GaBiO3 (Amm2, orthorhombic) by r2SCAN meta-GGA → volume 13.8 Å³/atom
MgCa2C3P2 (P-3m1, trigonal) by r2SCAN meta-GGA → volume 17.9 Å³/atom